DFT results

Cd1 Cu2 S2 Sn1 Te2 (Fmm2) by PBEsol -> mixing energy relative to Cu2CdSnTe4 and Cu2CdSnS4 in the I-42m structure 43.92 meV atom⁻¹